Simulation summary

[PBE] Ti₂Nb₃VN₆ (space group Cm), -1% biaxial strain in the (001) plane: electronic density of states near the Fermi level (within about 0.4 eV) = 0.462 states/eV per atom, elastic strain energy = 3.670 meV atom⁻¹, average of the two in-plane principal stresses (tension taken as positive) = -5.892 GPa
[PBE] La2CoSnO6 (space group Fm-3m): volume = 13.1 Å³/atom
[PET-MAD-S 1.6 (machine-learned potential)] GeSi₅ (space group Imm2), +3.6% shear strain between [100] and [001]: elastic strain energy = 5.927 meV atom⁻¹, shear stress τ = 2.475 GPa
[PBE] rhombohedral bismuth (remark: doubtful): electronic density of states near the Fermi level (within about 0.4 eV) = 0.162 states/eV per atom
[PBEsol] MgAu2PbSn2 (space group R3m): calculated Eg = 0.00 eV
[PBEsol] Sr6SnGeO2 (space group Pmma), Pmma order with 67% unlike pairs: D_calc = 4.818 g/cc, average nearest-neighbor distance = 2.694 Å, cell length a = 10.09 Å, unit-cell parameter b = 7.144 Å, c = 7.164 Å
[GLLB-SC] Ge₂As₂Te₅ (space group P3̄m1), -1.2% biaxial strain in the (0001) plane: calculated direct band gap = 0.721 eV
[PET-MAD-S 1.6 (machine-learned potential)] ZrTiN2 (space group P-6m2), +1.5% biaxial strain in the (0001) plane, other dimensions held: elastic strain energy = 9.229 meV atom⁻¹, average of the two in-plane principal stresses (tension taken as positive) = 8.754 GPa
[PBE+D3(BJ)] Pt₅SSe₅Te₄ (space group P3m1): electronic density of states near the Fermi level (within about 0.4 eV) = 0.327 states/eV per atom
[LAK] Ta₂Cr₃NbC₆ (space group Pmmm), +0.75% uniaxial strain along [010]: calculated Eg = 0.00 eV
[PBE] SrPd2Sb2 (space group I4/mmm), on the lattice of SrPd2Ge2: electronic density of states near the Fermi level (within about 0.2 eV) = 0.328 states/eV per atom
[SevenNet-0 (machine-learned potential)] Ti₄TaN₅ (space group Immm): minimum optical phonon frequency ω_min at the Γ point (imaginary modes negative) = 92.29 cm-1